First-principles data

MGGAC run on orthorhombic Cr₅B₆ in Cmmm finished: mean density of states in a window of roughly ±0.4 eV centred on E_F = 0.602 states/eV per atom